Simulation summary

compound & symmetry & system & method & surface formation energy [J/m²] \\
\hline
parakeldyshite (Na$_{2}$ZrSi$_{2}$O$_{7}$) & - & (110) surface, O termination above Na & r²SCAN & 0.98 \\
Ag1 B1 O2(010) slab & Cc & Ag termination above O & r²SCAN & 0.59 \\
Co1 Ga1 Mn1 Rh1(110) slab & F$\bar{4}$3m & Co1 Ga1 Mn1 Rh1 termination above Co1 Ga1 Mn1 Rh1 & r²SCAN & 1.89 \\
Ag2 Mg1 Y4 Zn1(11$\bar{2}$0) slab & R$\bar{3}$m & Ag2 Mg1 Y4 Zn1 termination above Ag2 Mg1 Y4 Zn1 & r²SCAN & 1.04 \\
N2 Ta1 Ti1(110) slab & P4/mmm & N2 Ta1 Ti1 termination above N2 Ta1 Ti1 & r²SCAN & 1.34 \\
Lu1 Na1 P2 S6($\bar{1}$12) slab & P$\bar{1}$ & S (out of 3 S) termination above S, 2 S (out of 3 S) and S & r²SCAN & 0.25 \\
As1 O4 Rh1(100) slab & I4$_{1}$md & O termination above RhAsO$_{2}$ & r²SCAN & 0.97 \\
Al2 Ba1 Se4(001) slab & Cccm & a half layer of Ba termination above Se & r²SCAN+rVV10 & 0.55 \\
Chevrel-phase BaMo$_{6}$S$_{8}$(11$\bar{2}$0) slab & - & S termination above MoS & r²SCAN & 0.52 \\
B6 Ga1 O18 Sc1 Sr6(31$\bar{4}$2) slab & R$\bar{3}$ & SrO (out of Sr$_{2}$B$_{3}$O$_{4}$) termination above a half layer of O, a half layer of O, SrB$_{3}$O$_{3}$ (out of Sr$_{2}$B$_{3}$O$_{4}$) and SrO & r²SCAN & 1.19 \\
In2 Ir1(011) slab & Fddd & In termination above Ir & r²SCAN & 0.85 \\
Ge2 Pt3(010) slab & Pnma & Ge termination above 2 Pt & r²SCAN & 1.57 \\
Al3 Zr2(100) slab & Fdd2 & ZrAl termination above Al & r²SCAN & 1.86 \\
Au3 Ca3 In1(001) slab & Pnma & a half layer of Ca termination above Au & r²SCAN & 0.86 \\
MnCN2 & R-3m & (10-14) surface, ending in N over MnC & r²SCAN & 0.86 \\
H5 K3 Zn1(101) slab & I4/mcm & a half layer of H termination above H and K & r²SCAN & 0.33 \\